## reaction Ru(cyclo[C(C(CH3)2)CHCHC(CH3)CHCH])(chd)* → Ru(chd)* + cyclo[C(C(CH3)2)CHCHC(CH3)CHCH]* on Ru(10-11), chd: 1,3-cyclohexadiene
optB88-vdW//rev-vdW-DF2 results
remark: this method puts whole depositions too far uphill
ΔE of reaction with adsorbates at infinite separation: -1.08 eV